| crystal | space group | case | functional | remark | result | expt. |
|---|---|---|---|---|---|---|
| amorphous In-Ga-Zn oxide (In:Ga:Zn = 1:1:2) | - | In atom (neighbours O at 2.09, 2.14, 2.15, 2.24 and 2.27 Å; nearest metal Zn at 2.83 Å; 2.19 Å from the defect) at an O vacancy (charge +1; the missing O was bonded to 1 In, 1 Ga and 2 Zn; nearest metals Zn at 1.8 Å, Ga at 1.9 Å, In at 2.2 Å, Zn at 2.4 Å and In at 3.4 Å) | HSE06 on r2SCAN geometries | a learned potential made the glass; it may ionize in a larger cell; this form is never the stable one in HSE06 | net s spin on the atom (in its PAW sphere) 0.008 electrons; net p spin on the atom (in its PAW sphere) 0.012 electrons; net d spin on the atom (in its PAW sphere) 0.007 electrons | - |
| gaseous CoBr(CO) | - | name: bromo(carbonyl)cobalt | ωB97M-V//ωB97X-D3(BJ) | - | Co 3d share of the orbital emptied by vertical ionization 47 %; Br 4p share of the orbital emptied by vertical ionization 41 %; C 2p share of the orbital emptied by vertical ionization 5 %; O 2p share of the orbital emptied by vertical ionization 4 %; root-mean-square radius of the orbital emptied by vertical ionization 1.8 Å | - |
| MgO | Fm-3m | As migration by the interstitial mechanism, path: the lowest for long-range travel, charge +3 | HSE06 hybrid DFT | not checked against measurements | lowest principal value of the saddle's elastic dipole less the ground state's orientation average (positive if it expands the crystal) -7.5 eV; middle principal value of the saddle's elastic dipole less the ground state's orientation average (positive if it expands the crystal) 7.1 eV; highest principal value of the saddle's elastic dipole less the ground state's orientation average (positive if it expands the crystal) 13.3 eV | - |
| beta-trisilicon tetranitride | - | H in an interstitial position next to a vacancy on the N sublattice, charge -3, spin 1/2, on the N site with 3 Si at a mean 1.74 Å, about Cs symmetry, nucleus: N with 3 Si at 1.71 to 1.83 Å, 3.63 Å from the atom with the most spin, mean of 2 alike | HSE06 hybrid DFT | - | principal ¹⁴N hyperfine value (smallest in size) 32.6 MHz; principal ¹⁴N hyperfine value (middle in size) 32.8 MHz; principal ¹⁴N hyperfine value (largest in size) 36.6 MHz; core-polarization part of the isotropic ¹⁴N hyperfine coupling -0.50 MHz | - |
| interstitial H near the a-Hf0.5Zr0.5O2/a-SiO2 interface | - | depth of 0.1 Å in amorphous Hf0.5Zr0.5O2 from interface 1, 1 O neighbor(s) in charge state +1, 1 Hf neighbor(s) in charge state -1 | HISS | one site in one model; shallow levels aren't counted; includes a wider rearrangement of the stack; its depth differs with its charge | stable charge with the Fermi level at the VBM of amorphous Hf0.5Zr0.5O2 1 e; stable charge with the Fermi level at the CBM of amorphous Hf0.5Zr0.5O2 -1 e | - |
| the second transition state in the aqueous cleavage of the Si-C bond of SiF3-CH2SiH3 (a cluster model of SiC or SiCO) by acid hydrolysis with H3O⁺ | - | 3 further explicit waters, etchant at 1 mol/L, associative path; at this point: Si-O forms, Si-C breaks and 3 H transfers | B3LYP-D4/C-PCM | - | Si-C distance (bond to the leaving group) 2.000 Å; magnitude of the imaginary frequency 271 cm-1 | - |
| LuNi2Si2 | I4/mmm | - | RPBE | not checked against measurements | ballistic conductance per area (across the (001) plane) 0.865 ×10¹⁵ S/m²; ballistic conductance per area (across the (100) plane) 0.676 ×10¹⁵ S/m²; ballistic conductance per area (across the (110) plane) 0.644 ×10¹⁵ S/m²; ballistic conductance per area (across the (101) plane) 0.720 ×10¹⁵ S/m²; ballistic conductance per area (across the (111) plane) 0.673 ×10¹⁵ S/m²; ballistic conductance per area (mean over all planes) 0.750 ×10¹⁵ S/m² | - |
| P-doped amorphous SiO2 (PSG) with eight Si atoms for every P atom (simulation cell Si32P4O74) | - | one HCl molecule | r2SCAN on r2SCAN+rVV10 geometries | not checked against measurements; the glass is a bond-switching model; for the intact gas, which may also react with the glass; in some cells a lower path may be missing | barrier to permeation (highest point of the easiest path through the glass, relative to the free gas, median over 5 cells) 1.39 eV; barrier to diffusion (highest point of the easiest path through the glass, relative to the lowest site, median over 5 cells) 1.59 eV | - |
| the reaction chain-C6* → CCCCC* + C* on Mo(321) | - | chain-C6: a chain of bare carbon atoms | optB88-vdW//rev-vdW-DF2 | the same calculation in rev-vdW-DF2 missed its lab check | activation barrier from the adsorbed reactant 1.09 eV | - |
| dual cation-doped m-ZrO2 (P21/c) with Gd on 12.5% and Ce on 6.25% of cation sites and charge-compensating vacancies on 3.12% of O sites | - | zero external stress, random alloy modelled by one Zr26Gd4Ce2O62 SQS | r2SCAN+rVV10 | not checked against measurements; 4f levels left out | calculated band gap (counting any defect levels) 2.19 eV | - |
| diamond cubic Si | Fd-3m | interstitial Cu, in its lowest form at each charge | HSE06 hybrid DFT | - | transition level above valence band (+1/0) 1.04 eV; pressure coefficient of the transition level's height above the valence band (+1/0) -9 meV/GPa; pressure coefficient of the transition level's depth below the conduction band (+1/0) -9 meV/GPa | Si (Fd-3m): defect level below the conduction band 0.15 eV (for Cu, donor, interstitial Cu) |
| amorphous oxide of Ga and Zn in the atomic ratio 5:1 | - | Ga atom (bonded to 4 O and 1 H; to 4 O without the defect; 2.18 Å from the defect) at interstitial H (charge -1; as H on metal; nearest metals Ga at 1.7 Å, Ga at 2.0 Å, Ga at 2.2 Å, Ga at 2.7 Å and Ga at 2.9 Å) | LAK on r2SCAN geometries | such values missed their lab check; a learned potential made the glass; usually not the lowest form at this charge | quadrupole coupling C_Q of ⁷¹Ga -20.0 MHz | - |
| H at an interstitial site in amorphous InGaZnO4 formed by cooling at 270 K/ps | - | independent structural model 2 with 168 atoms | HSE06 (relaxed in HSE06) | a learned potential made the glass; not checked against measurements; the RPA puts such levels lower in energy | transition level below conduction band (+1/-1, between each charge's most stable site, counting only the hydride at -1) -0.82 eV; transition level below conduction band (+1/-1, between each charge's most stable site) -0.45 eV | - |
| carbon–argon neutral-atom pair in isolation | - | positive sign corresponds to δ+ on Ar, lowest electronic state obtained | scalar-relativistic r2SCAN | - | dipole moment (0.1 Å apart) 3.14 D; dipole moment (0.125 Å apart) 2.63 D; dipole moment (0.15 Å apart) 2.43 D; dipole moment (0.2 Å apart) -4.95 D; dipole moment (0.25 Å apart) -4.94 D; dipole moment (0.3 Å apart) -4.82 D | - |
| gas-phase electron-impact dissociative ionization e + SiF2I2 → SiF2I⁺ + I + 2e | - | - | CCSD(T)//ωB97X-D3(BJ) | not checked against measurements | thermochemical threshold energy at 0 K 11.21 eV | - |
| Si-N bond-breaking reaction in wet etching of silicon nitride (modeled as a Si(NH2)2(OH)-NHSiH3 cluster) by aqueous HF2⁻ with NH4⁺ | - | with 3 extra water molecules treated explicitly, 1 mol L⁻¹ preassembled etchant, via an associative pathway | ωB97M-V/SMD//B3LYP-D4 | this method missed its lab check | Gibbs energy of the third intermediate relative to the separated reactants (adduct, 25 °C) -47.6 kJ/mol; Gibbs energy of the fourth transition state relative to the separated reactants (H transfer, 25 °C) -21.2 kJ/mol; Gibbs energy of the fourth intermediate relative to the separated reactants (adduct, 25 °C) -22.7 kJ/mol; Gibbs energy of the fifth transition state relative to the separated reactants (H transfer, 25 °C) -14.2 kJ/mol; Gibbs energy of the fifth intermediate relative to the separated reactants (adduct, 25 °C) -16.7 kJ/mol; Gibbs energy of the sixth transition state relative to the separated reactants (Si-N breaks, 25 °C) -6.5 kJ/mol | - |
| wurtzite GaN with Li on 8.33% of the cation sites and Ta on 8.33% of the cation sites | - | stress-free, one quasi-random Ga40Li4Ta4N48 cell | r2SCAN+rVV10 | the same calculation in HSE06 missed its lab check | calculated band gap (counting any defect levels) 1.39 eV | - |
| germanium | - | vacancy next to the vacancy, at the measured lattice, charge -2, spin 1, about C2h symmetry, nucleus: Ge with 3 Ge at 2.48 to 2.52 Å, with the most spin, mean of 4 alike | PBEsol on HSE06 geometries | the ground state is unsure; probably depends on the cell's size | net spin on the atom (in its Voronoi cell) 0.099 electrons | - |
| rock-salt tin monoarsenide | Fm-3m | monocrystalline, zero surface specularity, mean over crystallographic orientations | PBEsol + a Boltzmann size-effect model | not checked against measurements; its bulk resistivity comes from a calculation that missed its lab check; the phonons aren't converged | square-wire resistivity at 295 K (5 nm wide) 27.4 μΩ cm; square-wire resistivity at 295 K (10 nm wide) 17.1 μΩ cm; square-wire resistivity at 295 K (20 nm wide) 12.0 μΩ cm; square-wire resistivity at 295 K (50 nm wide) 9.10 μΩ cm | - |
| Ga2O3 with an amorphous structure | - | O atom (bonded to 4 Ga at 1.91 to 2.04 Å), defect-free quenched configuration #3 | HSE06 on r2SCAN geometries | such values missed their lab check; a learned potential made the glass | quadrupole coupling C_Q of ¹⁷O 2.22 MHz | - |
| O(ads) on the Ir (111) facet | - | 1.7 O atoms per nm², energetically preferred site | BEEF-vdW on rescaled rev-vdW-DF2 geometries | the same calculation in rev-vdW-DF2 missed its lab check on pure metals | adsorption energy (O taken from gaseous H2O minus H2, negative if exothermic) 0.62 eV | - |
| clean amorphous HfO2 surface | - | ligand transfer O* + Hhfac → O-H* + hfac*, which hands hfac to a top Hf atom (originally bonded to 5 O), in-plane supercell area: 1.19 nm2 | r2SCAN+rVV10 | not checked against measurements; one patch of a glass that a learned potential made | adsorption energy before reaction (negative if bound) -1.71 eV; reaction energy (from the separated reactants to the product) -3.31 eV | - |
| gaseous In(C7H9O2)3 (C7H9O2 has SMILES CC(=O)C1=C([O-])CCC1) | - | from the crystal with space group P21/c, 4 formula units per primitive cell, hypothetical packing copied from the Al analogue | rev-vdW-DF2 | - | dipole moment 0.57 D; mean In-O bond length 2.167 Å | - |
| *RhCl(CO)2 + *Si → *Rh(CO)2 + *SiCl on Rh(211) | - | - | RPBE//rev-vdW-DF2 | the barrier may be too low, as DFT didn't follow the whole path; a much lower path may exist | activation barrier from the separately adsorbed reactants 1.43 eV | - |